Calculations on a (101̄0)-cut slab of Mg₂ZnO₃ (~10 Å slab cut parallel to {211} of the cubic parent structure, with Ca occupying the outermost Mg sites) with HSE06@PBE yield a conduction band minimum below the vacuum level of 2.10 eV.